Simulation summary

niobium disulfide (NbS2) (space group P-6m2, #187), sheet, 2 layers
functional: HSEsol
mean density of states in a window of roughly ±0.2 eV centred on E_F: 0.743 states/eV per atom

AgSn4 (space group P4/nbm)
functional: LDA
remark: doubtful
mean density of states in a window of roughly ±0.2 eV centred on E_F: 0.409 states/eV per atom

Nb6PtGa (space group I4/mmm), (100) surface, 11.9 Å film
functional: HSE06
mean density of states in a window of roughly ±0.2 eV centred on E_F: 0.746 states/eV per atom

Ba2La4As3N2 (space group I4/mmm, #139), (1 0 1) slab, 4.8 Å film
functional: HISS
mean density of states in a window of roughly ±0.2 eV centred on E_F: 0.416 states/eV per atom

LaIrAuGa2 (space group P4/nmm, #129)
functional: v2-sregTM
mean density of states in a window of roughly ±0.2 eV centred on E_F: 0.710 states/eV per atom

hcp Ca (space group P63/mmc), (0001) surface, 12.8 Å film
functional: optB86b-vdW
remark: doubtful
mean density of states in a window of roughly ±0.2 eV centred on E_F: 1.479 states/eV per atom

Ta4AlGe (space group I422, #97), (1 0 0) slab, 6.2 Å film
functional: PBEsol
mean density of states in a window of roughly ±0.2 eV centred on E_F: 1.123 states/eV per atom

AgAl, (100) film, about 9 Å thick ({110} on the underlying cubic axes), with Ga for the outermost Al
functional: HSE06
remark: doubtful
mean density of states in a window of roughly ±0.2 eV centred on E_F: 0.345 states/eV per atom

VRu, (110) film, about 13 Å thick
functional: HSE06
mean density of states in a window of roughly ±0.2 eV centred on E_F: 0.917 states/eV per atom

palladium (Pd) (space group R-3m, #166), (0001) slab, 6.8 Å film
functional: HSEsol
mean density of states in a window of roughly ±0.2 eV centred on E_F: 1.136 states/eV per atom

Pd8SbTe2 (space group C2/m, #12), (1 0 0) slab, 7.1 Å film
functional: r2SCAN
mean density of states in a window of roughly ±0.2 eV centred on E_F: 0.331 states/eV per atom

Sc3RhCo2Ge3 (space group Amm2)
functional: HSE06
mean density of states in a window of roughly ±0.2 eV centred on E_F: 0.244 states/eV per atom

Ta2AuAl (space group P4/mmm, #123), (1 1 0) slab, 4.0 Å film
functional: r2SCAN
mean density of states in a window of roughly ±0.2 eV centred on E_F: 0.650 states/eV per atom

Au3Cu2 (space group Immm, #71), (0 0 1) slab, 7.5 Å film
functional: PBEsol
mean density of states in a window of roughly ±0.2 eV centred on E_F: 0.305 states/eV per atom

Pt4Pd5Ge4 (space group I4/m, #87), (1 0 1) slab, 11.1 Å film
functional: HISS
mean density of states in a window of roughly ±0.2 eV centred on E_F: 0.278 states/eV per atom

Mn3Cu4Ge2, (10-10) film, about 12 Å thick (on the ordered crystal's own axes), with Pd for the outermost Cu
functional: HSE06
mean density of states in a window of roughly ±0.2 eV centred on E_F: 0.273 states/eV per atom
spin polarisation near the Fermi level: -30.50 %
largest local spin magnetic moment μ_spin: 4.192 μB

Mg8ScPt6 (space group R-3, #148), (11-20) slab, 7.7 Å film
functional: r2SCAN+SOC
mean density of states in a window of roughly ±0.2 eV centred on E_F: 0.426 states/eV per atom

Cd5S4Se (space group R-3m), (11-20) surface, 5.8 Å film
functional: vdW-DF
mean density of states in a window of roughly ±0.2 eV centred on E_F: 0.334 states/eV per atom

AuAgIn, (001) film, about 9 Å thick, with Ni for the outermost Au
functional: r2SCAN
remark: doubtful
mean density of states in a window of roughly ±0.2 eV centred on E_F: 0.535 states/eV per atom

PdGaO2 (space group R-3m, #166)
functional: N12
mean density of states in a window of roughly ±0.2 eV centred on E_F: 0.130 states/eV per atom

RuFe2Al3 (space group P4/mmm, #123), (1 1 0) slab, 6.2 Å film
functional: HSE06
mean density of states in a window of roughly ±0.2 eV centred on E_F: 0.263 states/eV per atom
spin polarisation near the Fermi level: 17.26 %
largest local spin magnetic moment μ_spin: 2.907 μB

BaCuSn (space group P4/nmm, #129), (1 0 0) slab, 11.7 Å film
functional: BEEF-vdW
remark: doubtful
mean density of states in a window of roughly ±0.2 eV centred on E_F: 0.572 states/eV per atom

BaNiGa2 (space group Cmcm, #63), (0 0 1) slab, 10.6 Å film
functional: PBEsol
mean density of states in a window of roughly ±0.2 eV centred on E_F: 0.728 states/eV per atom

TaAs (space group P63/mmc), (10-10) surface, 11.6 Å film
functional: HSE06
mean density of states in a window of roughly ±0.2 eV centred on E_F: 0.425 states/eV per atom

Y2SnC (space group P6_3/mmc, #194), (11-20) slab, 5.4 Å film
functional: r2SCAN
remark: doubtful
mean density of states in a window of roughly ±0.2 eV centred on E_F: 0.413 states/eV per atom

LaScAgGa, (110) film, about 13 Å thick, with In for the outermost Ga
functional: r2SCAN
mean density of states in a window of roughly ±0.2 eV centred on E_F: 0.760 states/eV per atom

ZrTiGe (space group I4/mmm, #139), (0 0 1) slab, 22.3 Å film
functional: HSE06
mean density of states in a window of roughly ±0.2 eV centred on E_F: 0.753 states/eV per atom

ordered Sn0.25Ge0.75 (space group R-3, #148), (10-10) slab, 9.0 Å film
functional: HSE06
remark: doubtful
mean density of states in a window of roughly ±0.2 eV centred on E_F: 0.230 states/eV per atom

Ca4Mg5Sc (space group P4/mmm, #123), (1 1 0) slab, 10.7 Å film
functional: mBEEF
mean density of states in a window of roughly ±0.2 eV centred on E_F: 0.830 states/eV per atom

Ni3Ge2 (space group R-3m, #166), (0001) slab, 12.2 Å film
functional: SG4
mean density of states in a window of roughly ±0.2 eV centred on E_F: 0.615 states/eV per atom

RuCuAl2 (space group Fm-3m, #225)
functional: rev-vdW-DF2
mean density of states in a window of roughly ±0.2 eV centred on E_F: 0.399 states/eV per atom
average band velocity magnitude at E_F: 6.908 10⁵ m/s

Ni2Ag2In5Bi (space group P3m1, #156), (11-20) slab, 4.5 Å film
functional: r2SCAN
remark: doubtful
mean density of states in a window of roughly ±0.2 eV centred on E_F: 0.485 states/eV per atom